DFT results

We ran PBEsol on a kink in a step parallel to the [-111] direction on the (211) facet of cubic wolfram in Im-3m (non-reconstructed (15 5 8) vicinal slab, 8.2 Å kink separation, 10.7 Å terrace width, mean for 12-coordinate tungsten atoms counting bonds up to 3.28 Å) and found that its atomic shift from the bulk-truncated position perpendicular to the vicinal plane (positive toward the vacuum) is 0.04 angstrom, its mean bond strain with respect to the bulk crystal is -0.5 % and its centroid of the occupied d-projected DOS with respect to E<sub>F</sub> is -2.68 eV.